Computed values

Crystal  Symmetry  Case  Theory  Result
MgMnSeTe  Pm  -1% [001] uniaxial strain  PBEsol  largest spin moment on one atom 4.164 μB; energy relative to the unstrained cell 0.583 meV/atom; uniaxial stress, positive in tension -0.827 GPa
Li2CdMnF7  Imma  -  PBE+U  largest spin moment on one atom 3.820 μB